Task: estimate the r2SCAN result for the H–C complex (H(i)–C(Si)) in 4H-CSi (P63mc) (4H polytype, charge 0, Cs symmetry, local vibrational mode: the 4th highest of 5, mostly of atoms other than the defect's H and C, in a phonon gap) (remark: its lab check passed, but had no case like this).
Answer: harmonic frequency ω 695 cm⁻¹, harmonic frequency with ¹³C substituted for ¹²C at the defect C atom 694 cm⁻¹ and harmonic wavenumber for ¹²C → ¹³C substitution at a site 1.58 Å from the C atom of the defect 680 cm⁻¹

Q: What does PBEsol give for the band of the torsion of OH bonded to Si (one mode per cell) at the reacting site before the step O-MoCl4* + H2O → O-MoCl3(OH)* + HCl (earlier: MoCl5 binds at O-H and loses Cl as HCl) on OH-terminated α-cristobalite SiO2(101) with 4.9 single Si-OH groups per nm² (lateral cell size 1.6 nm²) (remark: such values missed their lab check in r2SCAN+rVV10)?
A: The harmonic frequency ω is 552 cm⁻¹.

Task: estimate the rev-vdW-DF2 result for the band of the bend of NH bonded to two Si (the lower in wavenumber of 2 such; 2 modes per cell) at the reacting site before the step N-H* + MoF6 → N-MoF5* + HF on β-Si3N4(0001) with NH2 and NH coverages of 6.0 and 6.0 nm⁻² (lateral cell size 1.5 nm²) (remark: such values missed their lab check in r2SCAN+rVV10).
Answer: harmonic freq. (intensity-weighted avg.) 785 cm⁻¹

Q: What does rev-vdW-DF2 give for the band of the bend of SiH bonded to Ge and two Si (4 modes per cell) at the reacting site before the step H* + H* → H2(g) (at two bonded surface atoms (Si-H and Ge-H)) on Si(110)–H surface (lateral cell size 1.3 nm²)?
A: The harmonic freq. (intensity-weighted avg.) is 605 cm⁻¹.